Cu$_5$Pt$_5$InPb (space group Pmmm, No. 47), 1 + 1 superlattice
functional: HSE06
density of states within about 0.4 eV of the Fermi level: 0.228 states/eV per atom